## sodium copper chromium selenide (Na$_{4}$Cu$_{3}$Cr$_{6}$Se$_{12}$) (P2/m)
r²SCAN+rVV10 results
ρ: 5.36 g/cm³
energy relative to the most stable decomposition products: 104 meV atom⁻¹
cohesive energy per atom: 3.67 eV per atom
DOS(E$_{F}$): 0.17 per eV per atom

## tungsten triiodide (P6$_{3}$/mcm)
r²SCAN+U results
ρ: 5.72 g/cm³

## iron scandium fluoride (FeScF$_{6}$) (Imma)
r²SCAN+U results
ρ: 2.38 g/cm³
energy relative to the most stable decomposition products: 29 meV atom⁻¹

## NiFe2TiO6 (Imma)
r²SCAN+U results
ρ: 4.78 g/cm³
energy relative to the most stable decomposition products: 80 meV atom⁻¹

## (Se$_{2}$S$_{6}$)(I$_{2}$) (P2/c)
r²SCAN+D4 results
ρ: 3.14 g/cm³

## barium rhenium oxide (BaReO$_{3}$) (Pm$\bar{3}$m)
r²SCAN results
ρ: 9.35 g/cm³
cohesive energy per atom: 5.93 eV per atom

## Ni2HfTe2 (P21/m)
r²SCAN results
ρ: 8.29 g/cm³
cohesive energy per atom: 4.63 eV per atom
DOS(E$_{F}$): 0.42 per eV per atom

## LiTiP$_{2}$S$_{6}$ (C2)
r²SCAN+rVV10 results
ρ: 2.55 g/cm³
energy relative to the most stable decomposition products: 12 meV atom⁻¹
cohesive energy per atom: 4.06 eV per atom